DFT results

Ti6PtSb2 (P-62m) by DFT-r2SCAN -> density of electronic states at εF 0.77 per eV per atom
TiAg3Zn12 (P4/mmm) by DFT-r2SCAN -> density of electronic states at εF 0.28 per eV per atom
Pd12Au3Ga (P4/mmm) by DFT-r2SCAN -> density of electronic states at εF 1.02 per eV per atom
Ti2Au6Zn (C2/m) by DFT-r2SCAN -> density of electronic states at εF 0.41 per eV per atom
MnCoAl2 (I4/mmm) by DFT-r2SCAN -> density of electronic states at εF 0.40 per eV per atom
TiNb2Pd (F-43m) by DFT-r2SCAN -> density of electronic states at εF 0.54 per eV per atom
Ag2Ni2RhO6 (C2/m) by r2SCAN+U -> density of electronic states at εF 0.31 per eV per atom
Sr2MgReN4 (P21/m) by DFT-r2SCAN -> density of electronic states at εF 0.14 per eV per atom
Ag3Au3Al2 (P-62m) by DFT-r2SCAN -> density of electronic states at εF 0.23 per eV per atom
Ba2Am(BO3)2 (C2/m) by DFT-r2SCAN -> density of electronic states at εF 0.081 per eV per atom
Y2Mg3Al2 (Cmmm) by DFT-r2SCAN -> density of electronic states at εF 0.47 per eV per atom
NiTi4S8 (R-3m) by DFT-r2SCAN -> density of electronic states at εF 0.47 per eV per atom
YSc2ZrAs4 (P2/m) by DFT-r2SCAN -> density of electronic states at εF 0.23 per eV per atom
Sr2Rh2Ir (Immm) by DFT-r2SCAN -> density of electronic states at εF 0.55 per eV per atom
Sr2Rh12Si7 (P-6) by DFT-r2SCAN -> density of electronic states at εF 0.48 per eV per atom
Ti2Ni4Cu3 (P-3m1) by DFT-r2SCAN -> density of electronic states at εF 0.46 per eV per atom
ScZr2As3 (C2/m) by DFT-r2SCAN -> density of electronic states at εF 0.35 per eV per atom
Ag7Ga2Al2 (Imm2) by DFT-r2SCAN -> density of electronic states at εF 0.25 per eV per atom
CeZn2Al2 (I4/mmm) by DFT-r2SCAN -> density of electronic states at εF 0.34 per eV per atom
Pd8AlSb2 (Immm) by DFT-r2SCAN -> density of electronic states at εF 0.31 per eV per atom
Ba2CuAu3Ge4 (P-4m2) by DFT-r2SCAN -> density of electronic states at εF 0.40 per eV per atom
CeZn3 (Pnma) by DFT-r2SCAN -> density of electronic states at εF 0.94 per eV per atom
YMn6AlGe5 (P-6m2) by DFT-r2SCAN -> density of electronic states at εF 0.48 per eV per atom
ZnGa15 (P-6m2) by DFT-r2SCAN -> density of electronic states at εF 0.38 per eV per atom